When Rb4SiS4 [P4_2/nmc] is calculated with evGW0 from r2SCAN, the least direct gap by evGW0 is 5.15 eV.
We ran evGW0 from r2SCAN on Hg2BeTe3 [Cmc2_1] and found that its least direct gap by evGW0 is 1.34 eV.
When Mg2GeO4 [Fd-3m] is calculated with evGW0 from r2SCAN, the least direct gap by evGW0 is 6.94 eV. Measurements on Mg2GeO4 (spinel, Fd-3m) find an optical gap of 5.1 eV (film, spectroscopic ellipsometry).
We ran evGW0 from r2SCAN on lithium beryllium silicate [Pc] and found that its least direct gap by evGW0 is 10.45 eV.